Calculated properties

Au1 K1 Po1 in P6_3/mmc was studied in r²SCAN+rVV10, where its net magnetization equals 0.0 μ_B/atom.

Cl5 Rb1 Zr1 in C2/m was studied in r²SCAN+rVV10, where its net magnetization equals 0.0 μ_B/atom.

Within r²SCAN+rVV10, Cr2SeCl2 in P-3m1 is found to have a heat of formation of -1.1 eV atom⁻¹.

The (211) surface of cubic BAs in F-43m was studied in r²SCAN (remark: may be polar), where its surface energy per unit area equals 1.9 J m⁻².

Within r²SCAN+rVV10, RbB2F7 in P-421m is found to have a cell volume per atom of 13 Å^3/atom.

Ca1 Cs2 H4 in I4/mmm was studied in a fit to the RPA's screening (on r²SCAN's bands), where its screening parameter equals 1.17 Å⁻¹.

Within r²SCAN, Cs1 S2 Y1 in R-3m is found to have a clamped-ion dielectric permittivity ε(∞) of 4.56, a lowest optical phonon frequency of 62 cm⁻¹ and a maximum vibrational wavenumber of 310 cm⁻¹.

Within r²SCAN+rVV10, Sr2NiTiO6 in Fm-3m is found to have a heat of formation of -2.7 eV atom⁻¹.

Cs2ZnBr4 in Pnma was studied in r²SCAN+rVV10, where its density ρ equals 4.20 g/cm³, its energy relative to competing phases equals -18 meV per atom and its cohesion energy equals 2.99 eV atom⁻¹.

Within PBEsol, Bi2Nb3S6 in P-62m is found to have a density ρ of 6.07 g/cm³ and a DOS at EF of 0.38 per eV per atom.

Within PBE, Ti6PdI in Pm-3 is found to have a density ρ of 6.36 g/cm³, an energy relative to competing phases of 182 meV per atom, a cohesion energy of 4.72 eV atom⁻¹ and a DOS at EF of 0.98 per eV per atom.

Within r²SCAN, averaged at 300 K, rocksaline MgWN2 is found to have an avg. mh* of 0.39 m_0.

Ba(N3)2 (barium diazide) in C2/m was studied in HSE06 (remark: without LO-TO splitting), where its highest phonon wavenumber at q = 0 (without LO–TO splitting) equals 2218 cm⁻¹.

Within r²SCAN+U, LuTiO3 in Pnma is found to have a net magnetization of 0.2 μ_B/atom.

cubic rubidium hexafluorotitanate(IV) was studied in r²SCAN+rVV10, where its density ρ equals 3.66 g/cm³, its energy relative to competing phases equals 28 meV per atom and its cohesion energy equals 4.88 eV atom⁻¹. Experimentally, Rb2TiF6 (P-3m1) has a density of 3.6 g/cm³.

alpha-NaOH in Cmcm was studied in r²SCAN, where its density ρ equals 2.09 g/cm³ and its energy relative to competing phases equals 9 meV per atom. In the lab, NaOH (Cmcm) shows a density of 2.03 g/cm³.

Al2 S2 Se1 in Cc was studied in r²SCAN+rVV10, where its DOS effective mass of electrons mde equals 1.87 m_0, its effective electron mass mn* in the direction of lowest mass equals 0.31 m_0, its heaviest principal electron mass equals 1.67 m_0, its splitting between the lowest and next conduction bands at the conduction band minimum equals 0.66 eV, its density of states effective mass of holes mdh equals 2.90 m_0 and its smallest principal effective mass of holes equals 0.57 m_0.

Within r²SCAN+rVV10, Bi5 Hf1 Sr3 in P6_3/mcm is found to have a highest zone-centre vibrational wavenumber excluding the longitudinal-optical (LO) shift of 147 cm⁻¹.

Ir1 Si1 Ti1 in Pnma was studied in isotropic Eliashberg theory in PBEsol, where its isotropic Migdal–Eliashberg critical temperature equals 5.4 K.

Within HSE06, Cd2 S4 Si1 in I-4 is found to have a theoretical Eg^dir of 3.39 eV.

Ca1 N2 Ta1 in R-3m was studied in r²SCAN, where its bulk elastic modulus equals 215 GPa.

Within r²SCAN, Pt3HgGa2 in P6/mmm is found to have an energy relative to competing phases of 42 meV per atom and a DOS at EF of 0.29 per eV per atom.

ZrTe3 (zirconium tritelluride) in P2_1/m was studied in r²SCAN+rVV10, where its total solar absorptance of a smooth, flat surface equals 57 %, its localised surface plasmon Q factor (−ε1/ε2) for 633 nm light equals 0.00, its 633 nm reflectivity equals 40 %, its visible light transmittance of a film 10 nm thick equals 47 %, its reflectance difference between polarizations at 633 nm equals 29 points and its imaginary part of the interband dielectric function averaged over 800–2500 nm equals 15.1.

Within r²SCAN, C1 La3 Y2 in P6_3/mmc is found to have a cell volume per atom of 30 Å^3/atom.

K1 Sb1 Te2 in R-3m was studied in r²SCAN+rVV10, where its cell volume per atom equals 35 Å^3/atom.

Within r²SCAN, La2 Pb1 Yb1 in P4/mmm (remark: the magnetic order is undecided) is found to have a net magnetization of 0.1 μ_B/atom.

Within r²SCAN with spin-orbit coupling, Br2 Se1 Zn2 in P-4m2 is found to have a valence-band-edge spin splitting calculated with r²SCAN of 1 meV, a Rashba parameter at the VBM (r2SCAN) of 0.11 eV Å, a spin splitting at the bottom of the conduction band with the r2SCAN meta-GGA of 0.000 meV, a CBM Rashba splitting parameter calculated with r²SCAN of 0.05 eV Å and a valley splitting Δv of the valence band edge at the r²SCAN level of 0.000 meV.

AlBO3 (aluminium orthoborate) in Imm2 was studied in r²SCAN, where its clamped-ion dielectric permittivity ε(∞) equals 2.34, its lowest optical phonon frequency at Γ equals -57 cm⁻¹ and its ω_max(Γ) with LO–TO splitting equals 1702 cm⁻¹.

C2 I1 K1 N2 in C2/m was studied in r²SCAN, where its density ρ equals 2.40 g/cm³, its energy relative to competing phases equals 634 meV per atom and its cohesion energy equals 4.43 eV atom⁻¹.

Within a learned potential, harmonic, on a structure that the potential relaxed and DFT didn't, Cd1 Cs1 P1 in P4/nmm is found to have a minimum optical mode frequency at Γ from a machine-learning force field (MLFF, imaginary modes negative) of 63 cm⁻¹, a MLIP highest zone-center phonon frequency without the non-analytical correction of 255 cm⁻¹, a MLIP-predicted frequency of the softest cell-doubling mode (negative for an unstable mode) of 24 cm⁻¹, a frequency of the most unstable phonon mode with a machine-learned interatomic potential (negative, or 0 if all modes are stable) of 0 cm⁻¹, a phonon ω_max (MLIP) of 265 cm⁻¹ and a mean phonon frequency ⟨ω⟩ (MLIP) of 126 cm⁻¹.

Within r²SCAN, O12 Sc6 W1 in R-3 is found to have a net magnetization of 0.0 μ_B/atom.

Within r²SCAN+rVV10, from the optical spectrum, C1 N4 Si2 Ta2 in P-3m1 is found to have a conduction-electron plasma energy of 4.12 eV.